First-principles data

Compound, Symmetry, Case, Functional, Remark, Surface formation energy [J m-2], measured
TiRh, R-3m, "(11-20) surface, 8.8 Å film", AM05, -, 2.12, -
hexagonal InGaO3, P63/mmc, "(10-10) surface, 8.6 Å film", SevenNet-0 (machine-learned potential), -, 0.78, -
Cu₂TlTe₂, "I4/mmm, No. 139", "(101) face, 11.7 Å film", SevenNet-0 (machine-learned potential), -, 0.14, -
HfZrCrN₃, "I4mm, No. 107", "(110) face, 9.0 Å film", PBE, -, 1.17, -
LaAlTe₃, "I4̄m2, No. 119", "(100) face, 8.8 Å film", PET-MAD-S 1.6 (machine-learned potential), -, 0.36, -
NiPdGe2, Pmn21, "(100) surface, 5.3 Å film", optB86b-vdW, doubtful: it includes the strain energy of another functional's geometry, 1.45, -
InAu₂Bi, "P6̄m2, No. 187", "(112̄0) face, 8.8 Å film", PET-MAD-S 1.6 (machine-learned potential), -, 0.62, -
Pt₂GeSi, "Pmc2₁, No. 26", "(010) face, 11.9 Å film", revPBE, doubtful: it includes the strain energy of another functional's geometry, 1.49, -
PbSnSSe, "R3m, No. 160", "(112̄0) face, 6.3 Å film", PET-OMat-S (machine-learned potential), -, 0.38, -
iridium oxide, "Pa3̄, No. 205", "(110) face, 3.4 Å film", vdW-DF2, doubtful: it includes the strain energy of another functional's geometry, 1.81, -
TiBi₂AlO₆, "R3̄, No. 148", "(112̄0) face, 5.5 Å film", MACE-MPA-0 (machine-learned potential), -, 0.33, -
bcc Fe, Im-3m, "(001) surface, 15.6 Å film", r2SCAN+rVV10, doubtful: it includes the strain energy of another functional's geometry, 2.60, Fe (Im-3m): mean surface energy 2.1 J/m² (generally measured just below the melting point)
BaMnAu₂, "P4/mmm, No. 123", "(110) face, 7.3 Å film", MACE-MPA-0 (machine-learned potential), -, 0.24, -
rock-salt calcium telluride, "Fm3̄m, No. 225", "(001) face, 15.7 Å film", WC, doubtful: it includes the strain energy of another functional's geometry, 0.38, -
cubic nickel oxide, -, "(001) face, 6.3 Å film", PBE, not the ground state; doubtful, 0.63, -
WRh₃, "P6₃/mmc, No. 194", "(0001) face, 8.7 Å film", PBEsol, -, 2.77, -
delta′-dititanium nitride, "I4₁/amd, No. 141", "(001) face, 6.6 Å film", optB86b-vdW, doubtful: it includes the strain energy of another functional's geometry, 2.18, -
Cu2ZnPbS4, I-4, "(100) surface, 8.3 Å film", PBE, -, 0.35, -
brookite titanium dioxide, "Pbca, No. 61", "(010) face, 9.2 Å film", PET-MAD-S 1.6 (machine-learned potential), -, 1.15, "TiO2 (brookite, Pbca): mean surface energy 1 J/m² (calorimetry)"
tantalum pentoxide, "Cmmm, No. 65", "(010) face, 13.0 Å film", MACE-MPA-0 (machine-learned potential), -, 0.69, -
nickel disilicide, "Fm3̄m, No. 225", "(111) face, 15.6 Å film", MACE-MPA-0 (machine-learned potential), -, 1.14, -
ZrTa, "Cmmm, No. 65", "(010) face, 11.9 Å film", PBE, doubtful: it includes the strain energy of another functional's geometry, 1.55, -
BaSrCa₈, "P4/m, No. 83", "(110) face, 6.2 Å film", PBEsol, -, 0.57, -
akimotoite (MgSiO3), R-3, "(0001) surface, 4.6 Å film", SevenNet-0 (machine-learned potential), -, 1.01, -